First-principles data

scalar-relativistic CCSD(T) gives the isolated neutral Ne–Cr diatomic system (lowest electronic state found, spin-unrestricted) (remark: unlike r2SCAN's) a net number of unpaired spins (1.6 Å apart) of 4.